First-principles data

wurtzite AlN, Be_Al-Ca_Al complex, charge -1, spin 1/2, about C1 symmetry, nucleus: N with 4 Al at 1.86 to 1.90 Å, 2.82 Å from the atom with the most spin / r2SCAN on HSE06 geometries / quadrupolar coupling constant CQ for nitrogen-14 -0.20 MHz / atomic spin population (Voronoi partitioning) 0.032 electrons
h-BN (P63/mmc), Al on B's site next to a vacancy of N, at the measured lattice, charge 0, spin 1/2, about C2 symmetry, nucleus: N with 2 B at 1.41 to 1.43 Å and 1 Al at 1.79 Å, 2.9 Å from the atom with the most spin, mean of 2 alike / r2SCAN on HSE06 geometries / quadrupolar coupling constant CQ for nitrogen-14 -1.41 MHz / atomic spin population (Voronoi partitioning) 0.009 electrons
wurtzite GaN, Rh_Ga, charge 0, spin 1, about C3v symmetry, nucleus: N with 4 Ga at 1.94 to 1.95 Å, 4.93 Å from the atom with the most spin, mean of 6 alike / r2SCAN on HSE06 geometries / quadrupolar coupling constant CQ for nitrogen-14 -0.18 MHz / atomic spin population (Voronoi partitioning) 0.013 electrons
beta-Si3N4 (P63/m), Re_Si, charge +2, spin 1/2, about Cs symmetry, nucleus: N with 2 Si at 1.77 to 1.79 Å and 1 Re at 1.85 Å, 1.85 Å from the atom with the most spin / r2SCAN on HSE06 geometries / quadrupolar coupling constant CQ for nitrogen-14 0.83 MHz / atomic spin population (Voronoi partitioning) 0.024 electrons